Simulation summary

* Al3 As2 P1 (space group I-4m2), +2% biaxial (001) strain at constant perpendicular cell length: M05-2X theoretical band-gap energy 4.00 eV